BaSrCaFeO6 [No. 216], Sc substitutional on Ca (Sc(Ca)), 1 in 4
functional: MS-B86bl
remark: doubtful: it includes the strain energy of another functional's geometry
substitutional energy: -3.5 eV